First-principles data

## monoclinic CdMgSSe (space group Cm, no. 8)
PET-OMat-S (machine-learned potential) results
wavenumber of the lowest-lying optical phonon at the Brillouin zone centre (negative if imaginary): 38.50 cm-1

## hexagonal Ca2Cu2GeSi (space group P-6m2, no. 187)
SevenNet-0 (machine-learned potential) results
wavenumber of the lowest-lying optical phonon at the Brillouin zone centre (negative if imaginary): 72.51 cm-1

## tetragonal Ag2O4U (space group I4/mmm, no. 139)
DFT (r2SCAN) results
wavenumber of the lowest-lying optical phonon at the Brillouin zone centre (negative if imaginary): 40.70 cm-1
average ε∞: 5.450
direction-averaged n(0): 2.335

## K2InI5 (space group C2)
DFT (r2SCAN) results
wavenumber of the lowest-lying optical phonon at the Brillouin zone centre (negative if imaginary): 18.81 cm-1

## hexagonal Si2W
N12 results
wavenumber of the lowest-lying optical phonon at the Brillouin zone centre (negative if imaginary): 139.5 cm-1

## tetragonal BeHgS4Zn2 (space group I-42m, no. 121)
hybrid DFT (HSE06) results
wavenumber of the lowest-lying optical phonon at the Brillouin zone centre (negative if imaginary): 64.14 cm-1

## tetragonal AgHf2Ti (space group P4/mmm, no. 123)
DFT (r2SCAN) results
wavenumber of the lowest-lying optical phonon at the Brillouin zone centre (negative if imaginary): 90.19 cm-1

## rhombohedral HfMoO6V2 (space group R3, no. 146)
DFT (r2SCAN) results
remark: doubtful
wavenumber of the lowest-lying optical phonon at the Brillouin zone centre (negative if imaginary): 141.1 cm-1

## Ca3WO6 (space group C2/m), +3% uniaxial strain along [100]
DFT (PBEsol) results
wavenumber of the lowest-lying optical phonon at the Brillouin zone centre (negative if imaginary): -28.85 cm-1
average ε∞: 4.393
direction-averaged n(0): 2.096

## rhombohedral AuCd2Ga (space group R3m, no. 160)
PET-OMAD-S (machine-learned potential) results
wavenumber of the lowest-lying optical phonon at the Brillouin zone centre (negative if imaginary): 66.01 cm-1

## tetragonal Ag2BMg2Pt4 (space group I4/mmm, no. 139)
DFT (PBEsol) results
wavenumber of the lowest-lying optical phonon at the Brillouin zone centre (negative if imaginary): 63.28 cm-1
ab-plane electron-phonon resistivity at 300 K: 9.391 micro-ohm cm
phonon-limited resistivity along the c axis at 300 K: 6.123 micro-ohm cm
electron-phonon coupling constant λ: 0.188
electronic mean free path at T = 300 K: 20.59 nm

## tetragonal AgOSc (space group P4/nmm, no. 129)
DFT (PBEsol) results
wavenumber of the lowest-lying optical phonon at the Brillouin zone centre (negative if imaginary): 57.15 cm-1

## Ga5Al3P8 (space group R3m)
DFT (PBEsol) results
wavenumber of the lowest-lying optical phonon at the Brillouin zone centre (negative if imaginary): 41.34 cm-1
average ε∞: 9.716
lattice thermal conductivity (κxx + κyy + κzz)/3 at 300 K: 46.06 W/m-K
phonon thermal conductivity κph in the plane normal to c at 300 K: 54.26 W/m-K
lattice thermal conductivity in the c direction at 300 K: 29.66 W/m-K
average κL at 300 K (isotopically pure): 48.17 W/m-K

## CrB-type SiSr
HISS results
wavenumber of the lowest-lying optical phonon at the Brillouin zone centre (negative if imaginary): 114.2 cm-1

## trigonal As3GaIn3N (space group P3m1, no. 156)
hybrid DFT (HSE06) results
wavenumber of the lowest-lying optical phonon at the Brillouin zone centre (negative if imaginary): 37.66 cm-1

## tetragonal CuSi2 (space group P4/mmm, no. 123)
DFT (r2SCAN) results
remark: doubtful
wavenumber of the lowest-lying optical phonon at the Brillouin zone centre (negative if imaginary): 60.54 cm-1